Computed values

We ran r2SCANh on Cd1 Cs2 Se3 Sn1 Te1 in No. 36 (remark: doubtful: it includes the strain energy of another functional's geometry) and found that its energy relative to the Cm order is -4.445 meV/atom. We ran RPA@r2SCAN on ordered Na0.25Li0.75O in No. 2 (P-1 ordering, 56% unlike pairs) (remark: doubtful: it includes the strain energy of another functional's geometry) and found that its energy relative to the Cm order is -31.60 meV/atom.